Calculated properties

r2SCAN gives diffusion of V along the (101̄2)[12̄10] symmetric tilt GB in hcp Ru (remark: this method missed its lab check) a segregation energy relative to the most stable site in bulk Ru (negative = favourable) of -0.42 eV.